First-principles data

- SnGeO4 (Cmmm, no. 65), (001) biaxial strain, ε∥ = +2%, ε⊥ = 0: LDA energy relative to the unstrained cell 11.24 meV/atom, mean in-plane stress, positive in tension 8.084 GPa
- zinc indium selenide (ZnIn2Se4) (I-4, no. 82), -1% (001) biaxial strain: PET-OMAD-S (machine-learned potential) energy relative to the unstrained cell 0.804 meV/atom, mean in-plane stress, positive in tension -0.497 GPa